Calculations on orthorhombic Cu₇Ag (Pmmm, orthorhombic) with r²SCAN yield a theoretical E_gap of 0.00 eV.
Calculations on rhombohedral MgPtO₃ (R3̄, rhombohedral) (temperature: 300) with r²SCAN yield a κph ∥ c (300 K, BTE, r2SCAN) of 13.73 W/(m·K).
Calculations on the (102) face of tetragonal In₂GeSe (I4̄2d, tetragonal) with r2SCAN+rVV10 yield a specific surface energy of 0.64 J/m2.
With r2SCANh, we obtain for hexagonal KNb₃O₅F₆ (P6₃22, hexagonal) a theoretical E_gap of 4.38 eV.